First-principles data

compound  space group  method  result
C8H24N2O4S  P42/nmc, #137  HSE06  calculated direct band gap 5.86 eV; bandgap calculated with spin–orbit coupling (SOC) 5.86 eV
NaMoF4  P21/c  HSE06  calculated direct band gap 4.05 eV